* TiN (Fm-3m), adsorbed atomic F on the (100) surface, unreconstructed, with the step along [010], on the vicinal (501) surface with terraces 10.5 Å wide, one F per 8.4 Å of step, with F in the terrace's middle, bonded to 1 Ti of the terrace: PBEsol height relative to the unrelaxed terrace 1.97 Å, shortest F-Ti interatomic distance 1.84 Å